{"compound": "tetragonal NaPuWMoO₈", "space_group": "I4̄, no. 82", "method": "r2SCAN+U", "shortest Mo–O bond length [Å]": 1.78, "shortest W–O bond length [Å]": 1.79, "shortest Pu–O bond length [Å]": 2.44, "shortest Na–O bond length [Å]": 2.48}
{"compound": "monoclinic Ba₂LaNpS₆", "space_group": "P2₁/c, no. 14", "method": "r2SCAN+rVV10", "mean atomic volume [Å³ per atom]": 28.6}